{"formula": "α-cristobalite SiO2(101) with 4.9 single silanols per nm²", "case": "band of the Si-O stretch of OH bonded to Si (mixed with the bend of OH bonded to Si; motion of the slab's own bonds; the 2nd highest in wavenumber of 3 such; 3 modes per cell) at the reacting site after the step O-H* + SiPh(OMe)3 → O-SiPh(OMe)2* + MeOH, 1.6 nm² cell", "xc": "r²SCAN+rVV10", "remark": "not checked against measurements; the product may have lower forms", "integrated IR absorption intensity per cell, polarised along the surface normal [km/mol]": 130}